Simulation summary

With PET-OMAD-S+D3(BJ) (machine-learned potential), we obtain for Li4Cl2IBr (I-4, #82) an elastic stiffness constant C44 of 9.65 GPa, a ν (Hill average) of 0.382, a polycrystalline P-wave velocity of 3.394 km s⁻¹, a polycrystalline transverse sound velocity of 1.483 km s⁻¹ and a ΘD (elastic) of 176.7 K.
Calculations on RbBeP (P63/mmc, #194) with MACE-MPA-0 (machine-learned potential) yield an elastic stiffness constant C44 of 15.31 GPa, a ν (Hill average) of 0.220, a polycrystalline P-wave velocity of 5.271 km s⁻¹, a polycrystalline transverse sound velocity of 3.159 km s⁻¹ and a ΘD (elastic) of 367.9 K.
Calculations on Hf2Ni4ZnGa (P-3m1, #164) with PET-OMat-S (machine-learned potential) yield an elastic stiffness constant C44 of 57.60 GPa, a ν (Hill average) of 0.327, a polycrystalline P-wave velocity of 4.788 km s⁻¹, a polycrystalline transverse sound velocity of 2.428 km s⁻¹ and a ΘD (elastic) of 333.3 K.
Calculations on Fe14CoPt (I4/mmm, #139) with MACE-MPA-0 (machine-learned potential) yield an elastic stiffness constant C44 of 125.8 GPa, a ν (Hill average) of 0.309, a polycrystalline P-wave velocity of 6.040 km s⁻¹, a polycrystalline transverse sound velocity of 3.172 km s⁻¹ and a ΘD (elastic) of 459.2 K.